Simulation summary

DFT (r2SCAN) predicts that H at the Σ5 (210)[001] symmetric tilt grain boundary in fcc Al (most stable site, one solute atom per 0.89 nm²) has a shortest H–Al interatomic distance involving the solute of 1.77 angstrom and a Voronoi volume of the H solute of 12.3 Å^3.